Simulation summary

[r²SCAN] Σ83 (992)[1-10] symmetric tilt grain boundary in bcc Ta (remark: not checked against measurements; may depend on the cell's size): work of separation = 4.28 J/m²
[optB88-vdW//rev-vdW-DF2] SiCl3OH adsorbed on the Si-terminated (10-11) surface of hexagonal MoSi2 (remark: the same calculation in rev-vdW-DF2 missed its lab check on binding energies): harmonic free energy of adsorption at 10 Pa (200 °C) = 0.61 eV, harmonic free energy of adsorption at 10 Pa (300 °C) = 0.86 eV, harmonic free energy of adsorption at 10 Pa (400 °C) = 1.11 eV
[HSE06] oxygen vacancy (V_O) close to the interface between amorphous Al2O3 and amorphous In3GaZn2O8, a-In3GaZn2O8 side, 1.1 Å from interface 1, local coordination 1 Ga + 1 In + 1 Zn (remark: one site in one model; one charge is only metastable; the glass itself may hold the carrier; includes a wider rearrangement of the stack; not converged with the cell's size; a lower structure may be missing; this method missed its lab check; includes rebonding): vertical level above valence band of amorphous In3GaZn2O8 (charge +1 to +2) = 1.70 eV, relaxation energy after the vertical transition (charge +1 to +2) = 1.45 eV, mass-weighted displacement ΔQ between the charge states (+2/+1) = 24.7 amu^½ Å
[transition-state theory on rev-vdW-DF2//r2SCAN+rVV10] otherwise H-terminated 4H-SiC(11-20), reaction CH3* → CH2* + H* (decomposition of an adsorbed fragment; the group's H moves to a surface C atom that is bonded to its site) at two bonded surface atoms (Si-CH3 and bare C), cell cross-section 1.07 nm² parallel to the surface (remark: r2SCAN+rVV10 missed its lab check on barriers): log10 of the rate constant of crossing the barrier in s⁻¹ (1100 °C) = 6.9, log10 of the rate constant of crossing the barrier in s⁻¹ (1350 °C) = 7.9, log10 of the rate constant of crossing the barrier in s⁻¹ (1600 °C) = 8.6
[ωB97X-D3(BJ)] gaseous InH(OH), name: hydrido(hydroxo)indium: zero-point energy = 0.475 eV
[PBEsol on HSE06 geometries] zinc-blende SiGe (F-43m), P on Ge's site next to a vacancy of Si, an ordered alloy, charge 0, spin 1/2, about Cs symmetry, nucleus: Ge with 4 Si at 2.40 to 2.41 Å, 3.99 Å from the atom with the most spin, mean of 2 alike: net spin on the atom (in its Voronoi cell) = 0.033 electrons
[r2SCAN-D4//ωB97X-D3(BJ)] the gas-phase addition CrO2Cl2 + NH3 → CrO(NH2)(OH)Cl2 (remark: not checked against measurements): activation enthalpy at 298 K (from separated reactants, singlet path) = 118.1 kJ/mol
[LDA] perovskite cell of 4 SrTiO3 units with 3 of its strontium atoms replaced by barium, lowest arrangement found, (110) film clamped to the lattice of SrRuO3, space group Pmm2, pseudocubic axes a ≤ b, single domain at 0 K and fixed strain (remark: the same calculation in r2SCAN+rVV10 missed its lab check; for one orientation of the dopants; seems to include a switch that may be irreversible; the cell is polar, so this may be a frozen ferroelectric's response; r2SCAN+rVV10 missed a lab check of how strain shifts anatase's soft mode; omits the quantum motion that keeps real SrTiO3 non-polar): polarization induced by 1 MV/cm (normal to the film, in the softer sense) = 51.77 μC/cm², energy density stored at 1 MV/cm (normal to the film, in the softer sense) = 2.95 J/cm³